Calculated properties

When monoclinic TbHoCl<sub>6</sub> (space group C2, no. 5) is calculated with r2SCAN+rVV10, the nearest neighbours (Ho–Cl) is 2.62 Å and the nearest neighbours (Tb–Cl) is 2.65 Å. We ran DFT (r2SCAN) on orthorhombic Y<sub>4</sub>GaGe<sub>3</sub> (space group Pmm2, no. 25) and found that its electrons per atom (filled shells, Ge 4s) is 1.3, its band centre from the Fermi level (filled shells, Ge 4s) is -8.76 eV, its electrons per atom (filled shells, Ge 4p) is 3.0 and its band centre from the Fermi level (filled shells, Ge 4p) is -2.70 eV. We ran r2SCAN+rVV10 on orthorhombic Sc<sub>13</sub>Os<sub>3</sub>Br<sub>16</sub> (space group Pnnm, no. 58) and found that its magnetisation is 0.013 T and its spin polarisation at Fermi level is -100 %. We ran hybrid DFT (HSE06) on C3H13Cl2N3OPt (space group P-1) and found that its theoretical band gap is 3.41 eV. We ran DFT (r2SCAN) on tetragonal NpOSe (space group P4/nmm, no. 129) and found that its colour CIELAB (L*) is 65, its colour CIELAB (a*) is -1, its colour CIELAB (b*) is 2 and its colour CIELAB (C*) is 3. We ran r2SCAN+rVV10 on cubic Rb<sub>2</sub>UNpSe<sub>6</sub> (space group Fm-3m, no. 225) and found that its energy above hull is 79 meV/atom, its cohesive energy is 4.27 eV/atom, its density is 5.83 g/cm³ and its formation energy with spin-orbit coupling is -1.403 eV/atom. We ran DFT (r2SCAN) on rhombohedral Y<sub>3</sub>Pt<sub>2</sub> (space group R-3, no. 148) and found that its mean Bader basin volume (Y) is 17.5 Å³ and its mean Bader basin volume (Pt) is 34.6 Å³. When ClF (space group P21/c) is calculated with r2SCAN+rVV10, the electrons per atom (filled shells, Cl 3p) is 4.5, the band centre from the valence band top (filled shells, Cl 3p) is -2.36 eV, the electrons per atom (filled shells, F 2p) is 5.1 and the band centre from the valence band top (filled shells, F 2p) is -3.98 eV. We ran DFT (r2SCAN) on orthorhombic SrMgPt<sub>2</sub>Ga<sub>4</sub> (space group Amm2, no. 38) and found that its unscreened plasma energy of free electrons is 4.60 eV, its least unscreened plasma energy over polarisations is 3.99 eV, its lowest plasmon is 13.94 eV, its plasmonic quality −ε1/ε2 at 633 nm is 0.42, its sunlight absorbed by an opaque piece is 37 % and its daylight through a 10 nm film is 26 %. When monoclinic DyPaSe<sub>4</sub> (space group C2/m, no. 12) is calculated with r2SCAN+rVV10, the electron mass (along b) is 2.9 m_e and the electron mass (at 2° from c) is 7.6 m_e. We ran DFT (r2SCAN) on Ti3NiRhIrGa3 (space group P-6) and found that its electrons per atom (filled shells, Ti 3d) is 2.8, its band centre from the Fermi level (filled shells, Ti 3d) is -2.24 eV, its electrons per atom (filled shells, Ni 3d) is 8.8, its band centre from the Fermi level (filled shells, Ni 3d) is -2.23 eV, its electrons per atom (filled shells, Rh 4d) is 8.3 and its band centre from the Fermi level (filled shells, Rh 4d) is -3.20 eV. We ran r2SCAN+rVV10 on triclinic C<sub>26</sub>H<sub>16</sub>N<sub>8</sub>O<sub>2</sub> (space group P-1, no. 2) and found that its shear modulus is 5.9 GPa, its Young's modulus is 15.7 GPa, its Poisson ratio is 0.32, its density is 1.51 g/cm³, its hydrostatic bulk modulus is 13.0 GPa and its universal anisotropy index is 5.4.